Simulation summary

gas-phase complex formed between ReCl5 and (CH3)2NNH2 before protolysis releases HCl and leaves Re(CH3N(CH3)NH)Cl4, on the triplet surface by ωB97X-D3(BJ) -> scissile Re–Cl bond distance 2.33 Å, Re-Cl Mayer bond order (bond broken by the reaction) 0.95, scissile H–N bond distance 1.02 Å, H-N Mayer bond order (bond broken by the reaction) 0.91, d(Re–N) for the bond formed by the reaction 2.11 Å, rhenium-nitrogen bond order from Mayer analysis for the bond that the reaction forms 1.15